First-principles data

Formula  System  Method  Result
bixbyite La₂O₃  Pd at an interstitial site  r2SCAN  shortest Pd–O bond length, q = +4 2.07 Å; shortest Pd–O bond length, q = +3 2.09 Å; shortest Pd–O bond length, q = +2 2.10 Å; shortest Pd–O bond length, q = 0 2.05 Å; shortest Pd–La bond length, q = -3 2.67 Å
Y₃Al₅O₁₂ garnet  substitutional Pd impurity at the Al site, at the 16a Wyckoff position with 6 O nearest neighbours, average distance 1.92 Å  HSE06  shortest Pd–O bond length, q = +1 1.97 Å; Δr(Pd) from the lattice site, q = +1 0.00 Å; shortest Pd–O bond length, q = 0 2.01 Å; Δr(Pd) from the lattice site, q = 0 0.00 Å; shortest Pd–O bond length, q = -1 2.17 Å; Δr(Pd) from the lattice site, q = -1 0.00 Å